Calculations on CaLaMgTaO6 (space group Pc) with GW (G₀W₀@r2SCAN) yield a quasiparticle weight at valence top of 0.77 and a quasiparticle weight at conduction bottom of 0.81. Calculations on tetragonal Ag2CuPSe4 (space group I-4) with GW (G₀W₀@r2SCAN) yield a quasiparticle weight at valence top of 0.70 and a quasiparticle weight at conduction bottom of 0.75. Calculations on CoAs2 (space group P21/c) with GW (G₀W₀@HSE06) yield a quasiparticle weight at valence top of 0.77 and a quasiparticle weight at conduction bottom of 0.73. Calculations on RuTe2 (space group Pa-3) with GW (G₀W₀@HSE06) yield a quasiparticle weight at valence top of 0.76 and a quasiparticle weight at conduction bottom of 0.81. Calculations on trigonal Ca3Cu2Zn2P4 (space group P-3m1) with GW (G₀W₀@HSE06) yield a quasiparticle weight at valence top of 0.77 and a quasiparticle weight at conduction bottom of 0.79. With GW (G₀W₀@r2SCAN), we obtain for monoclinic TbCuS2 (space group P2_1/c) a quasiparticle weight at valence top of 0.73 and a quasiparticle weight at conduction bottom of 0.79. Calculations on monoclinic Cu2CdSiSe2S2 (space group C2) with GW (G₀W₀@r2SCAN) yield a quasiparticle weight at valence top of 0.72 and a quasiparticle weight at conduction bottom of 0.79. With GW (G₀W₀@r2SCAN), we obtain for rhombohedral La3ScO6 (space group R-3) a quasiparticle weight at valence top of 0.76 and a quasiparticle weight at conduction bottom of 0.82. With GW (G₀W₀@HSE06), we obtain for orthorhombic Cu2CdSnTe2S2 (space group Fmm2) a quasiparticle weight at valence top of 0.74 and a quasiparticle weight at conduction bottom of 0.77. With GW (G₀W₀@r2SCAN), we obtain for tetragonal Cu2MgGeTe4 (space group I-42m) a quasiparticle weight at valence top of 0.69 and a quasiparticle weight at conduction bottom of 0.73. Calculations on tetragonal Cu2AlBS4 (space group I-4) with GW (G₀W₀@r2SCAN) yield a quasiparticle weight at valence top of 0.73 and a quasiparticle weight at conduction bottom of 0.80. With GW (G₀W₀@r2SCAN), we obtain for tetragonal BaLa2ZnO5 (space group I4/mcm) a quasiparticle weight at valence top of 0.77 and a quasiparticle weight at conduction bottom of 0.82. Calculations on Cu2Al2SeS3 (space group C2) with GW (G₀W₀@r2SCAN) yield a quasiparticle weight at valence top of 0.72 and a quasiparticle weight at conduction bottom of 0.80. With GW (G₀W₀@HSE06), we obtain for tetragonal AgHg2InS4 (space group I-42m) a quasiparticle weight at valence top of 0.76 and a quasiparticle weight at conduction bottom of 0.79. With GW (G₀W₀@r2SCAN), we obtain for tetragonal AgZn2GaO4 (space group I-42m) a quasiparticle weight at valence top of 0.73 and a quasiparticle weight at conduction bottom of 0.80. With GW (G₀W₀@r2SCAN), we obtain for AgCoO2 (space group P63/mmc) a quasiparticle weight at valence top of 0.67 and a quasiparticle weight at conduction bottom of 0.71.